First-principles data

Q: What does MS2 give for β-Sn3N4 (remark: doubtful: it includes the strain energy of another functional's geometry)?
A: The formation enthalpy is 0.20 eV per atom.

Task: estimate the PBE+U result for CoGa3O6 [R3].
Answer: formation enthalpy -1.97 eV per atom

Task: estimate the PET-MAD-S 1.6 (machine-learned potential) result for CdHgTe2 [P-6m2] (Amm2 starting geometry).
Answer: formation enthalpy -0.25 eV per atom

Task: estimate the PET-OMAD-S (machine-learned potential) result for GeSb2Se4 [I-4m2] (remark: doubtful: it includes the strain energy of another functional's geometry).
Answer: formation enthalpy -0.16 eV per atom

Task: estimate the PBE+U result for V7MnO12 [R-3].
Answer: formation enthalpy -2.31 eV per atom

Task: estimate the LAK result for HfTi3Si4 [P21/m] (P21/m ordering, 30% unlike pairs) (remark: doubtful: it includes the strain energy of another functional's geometry).
Answer: formation enthalpy -0.71 eV per atom

Task: estimate the DFT-PBE result for InTaN2F2 [P-4m2].
Answer: formation enthalpy -1.26 eV per atom

Q: What does DFT-PBEsol give for RbAlH4 [I-4m2]?
A: The formation enthalpy is -0.15 eV per atom.

Q: What does rVV10 give for Sn3TiS5Se3 [P3m1]?
A: The formation enthalpy is -0.61 eV per atom.

Task: estimate the DFT-PBE result for Cd3Se2Te [Immm].
Answer: formation enthalpy -0.40 eV per atom

Task: estimate the MACE-MPA-0 (machine-learned potential) result for SnSi5 [P3m1].
Answer: formation enthalpy 0.10 eV per atom

Q: What does SevenNet-0 (machine-learned potential) give for BiSc6InN8 [C2/m]?
A: The formation enthalpy is -1.32 eV per atom.

Q: What does DFT-PBE give for RuCu [P-6m2]?
A: The formation enthalpy is 0.33 eV per atom.

Task: estimate the optB88-vdW result for PtSTe [R3m].
Answer: formation enthalpy -0.04 eV per atom

Q: What does TPSS give for Hf2TiCN2 [P-3m1] (remark: doubtful: it includes the strain energy of another functional's geometry)?
A: The formation enthalpy is -1.59 eV per atom.

Task: estimate the RPBE result for MnFeCoNi [Pmm2] (remark: doubtful: it includes the strain energy of another functional's geometry).
Answer: formation enthalpy 0.05 eV per atom

Task: estimate the DFT-PBEsol result for V2GeSn [P3m1].
Answer: formation enthalpy 0.31 eV per atom

Task: estimate the DFT-PBEsol result for InGaAl2Sb4 [P1] (P1 ordering, 54% unlike pairs).
Answer: formation enthalpy -0.09 eV per atom

When GeO2 (phase not stated) is measured, the formation enthalpy is -538 kJ/mol (298 K).
Task: estimate the DFT-PBE result for GeO2 [I41/amd].
Answer: formation enthalpy -1.56 eV per atom

Q: What does DFT-PBE give for Cu2CoNi [P2/m]?
A: The formation enthalpy is 0.14 eV per atom.

Q: What does DFT (LDA) give for Pb2TaSnO6 [P4/mmm]?
A: The formation enthalpy is -2.04 eV per atom.

Task: estimate the RPBE result for LiRhPtBi [F-43m] (remark: doubtful: it includes the strain energy of another functional's geometry).
Answer: formation enthalpy -0.20 eV per atom

Task: estimate the DFT-PBEsol result for hexagonal BaTiS3 [P63/mmc] (remark: doubtful: it includes the strain energy of another functional's geometry).
Answer: formation enthalpy -1.74 eV per atom

Q: What does MACE-MPA-0 (machine-learned potential) give for GaVCGe [P3m1]?
A: The formation enthalpy is 0.22 eV per atom.

Task: estimate the MACE-MPA-0 (machine-learned potential) result for Hf3Ta3C4 [P3m1].
Answer: formation enthalpy -0.60 eV per atom

As measured, BP (cubic, F-43m) has a formation enthalpy of -27.6 kcal/mol (298 K).
Q: What does rVV10 give for BP [Fmm2]?
A: The formation enthalpy is -0.07 eV per atom.

Q: What does MACE-MPA-0 (machine-learned potential) give for HfTaSi2 [Pmmm]?
A: The formation enthalpy is -0.31 eV per atom.

Q: What does DFT (LDA) give for ReSSe [R3m]?
A: The formation enthalpy is -0.30 eV per atom.

Task: estimate the LAK result for Pb3HfTi2O9 [Cm] (remark: doubtful: it includes the strain energy of another functional's geometry).
Answer: formation enthalpy -2.72 eV per atom

Q: What does LAK give for Pb3ZnSe4 [R-3m] (remark: doubtful: it includes the strain energy of another functional's geometry)?
A: The formation enthalpy is -0.60 eV per atom.

Task: estimate the DFT-PBEsol result for CdZn7S6Te2 [P3m1].
Answer: formation enthalpy -0.63 eV per atom

Task: estimate the PBE+D3 result for SbAlPAs [P3m1].
Answer: formation enthalpy -0.10 eV per atom